Simulation summary

With DFT-LDA, we obtain for NaMnBi (P4/nmm) a net magnetic moment of 0.00 μB/atom.
With BEEF-vdW, we obtain for tetragonal In2Mn2LaB (P4/mmm, #123) (lattice fixed to that of LaRu2In2B) a net magnetic moment of 0.77 μB/atom.
Calculations on monoclinic Cu3CoMg2O6 (Pm, #6) (uud state) with GGA-PBEsol yield a net magnetic moment of 0.05 μB/atom.
Calculations on monoclinic Ag2Mn2AsS6 (C2/m, #12) (C2/m ordering, 67% unlike pairs) with WC (remark: not the ground state) yield a net magnetic moment of 0.30 μB/atom.